First-principles data

formula; space group; system; theory; remark; result
complex of added H and an N dangling bond (two Si nearest neighbors) in the vicinity of the Si2N2O/Si(001) interface; -; d_int = 4.6 Å (in a-Si2N2O, from interface #1); r²SCAN; "one site in one model; a lower structure may be missing; not checked against measurements"; "binding energy (positive if bound) relative to interstitial H 4.5 Å into the amorphous Si2N2O (Fermi level at the VBM of Si) 0.72 eV; binding energy (positive if bound) relative to interstitial H 4.5 Å into the amorphous Si2N2O (Fermi level at mid-gap of Si) 0.72 eV; binding energy (positive if bound) relative to interstitial H 4.5 Å into the amorphous Si2N2O (Fermi level at the CBM of Si) 0.72 eV"
monoclinic ZnGaInO4; P2/m; yttrium-for-gallium substitution, Ga and Zn ordered in rows, charge 0, atom: O with 1 Ga at 1.86 Å, 2 Zn at 1.95 to 2.29 Å and 1 Y at 2.14 Å, 2.1 Å from the defect; HSE06 ΔSCF on r2SCAN geometries; such values missed their lab check; "core-level O 1s binding-energy shift (relative to the same site in the perfect crystal) -0.31 eV; core-level O 1s binding-energy shift (relative to the mean over O's sites in the perfect crystal) -0.04 eV"